DFT results

crystal  space group  system  method  remark  density of states within about 0.4 eV of the Fermi level [states/eV per atom]
trigonal AuCuSn2  #156  -  DFT (PBEsol)  doubtful  0.325
rhombohedral Si9C  #160  neutral vacant silicon site (Vac_{Si}) (site 6 of 9), supercell of 40 atoms  DFT (PBE)  -  0.157